Calculated properties

CaMg5Sc4 (P4/mmm), neutral calcium antisite on the magnesium site (Ca_Mg) (site 3 of 3), 40-atom cell by hybrid DFT (HSE06) => density of states within about 0.4 eV of the Fermi level 0.759 states/eV per atom
Y3Cu9Al2 (C2/m), neutral aluminum antisite on the copper site (Al_Cu) (10-fold site), 28-atom cell by DFT (r2SCAN) => density of states within about 0.4 eV of the Fermi level 0.472 states/eV per atom